Calculated properties

planar-constrained hexagonal h-GaN with 8.33% of the cations replaced by Gd, clamped to the wurtzite phase's (0001) plane at +3% biaxial strain, one quasi-random Ga44Gd4N48 cell by r²SCAN (remark: not checked against measurements) -> energy difference from the wurtzite film, E − E_film(wurtzite) 383.8 meV per formula unit
layered hexagonal (held flat) AlN with Mg on 25% of the cation sites and Ta on 12.5% of the cation sites, clamped to the wurtzite phase's (0001) plane at -2% biaxial strain, one quasi-random Al30Mg12Ta6N48 cell by r²SCAN (remark: not checked against measurements) -> energy difference from the wurtzite film, E − E_film(wurtzite) 379.6 meV per formula unit
layered hexagonal (held flat) AlN with Sc on 41.7% of the cation sites, clamped to the wurtzite phase's (0001) plane at 0% biaxial strain, one quasi-random Al28Sc20N48 cell by DFT-LDA (remark: not checked against measurements) -> energy difference from the wurtzite film, E − E_film(wurtzite) 100.6 meV per formula unit
planar-constrained hexagonal h-AlN with 25% of the cations replaced by Sc, clamped to the wurtzite phase's (0001) plane at -2% biaxial strain, one quasi-random Al36Sc12N48 cell by r²SCAN (remark: not checked against measurements) -> energy difference from the wurtzite film, E − E_film(wurtzite) 445.5 meV per formula unit
planar-constrained hexagonal h-AlN with 16.7% of the cations replaced by Gd, clamped to the wurtzite phase's (0001) plane at +2% biaxial strain, one quasi-random Al40Gd8N48 cell by DFT-LDA (remark: not checked against measurements) -> energy difference from the wurtzite film, E − E_film(wurtzite) 274.4 meV per formula unit
planar-constrained hexagonal h-GaN with 16.7% of the cations replaced by Sc, clamped to the wurtzite phase's (0001) plane at -2% biaxial strain, one quasi-random Ga40Sc8N48 cell by HSE06 on r2SCAN+rVV10 geometries (remark: not checked against measurements) -> energy difference from the wurtzite film, E − E_film(wurtzite) 561.1 meV per formula unit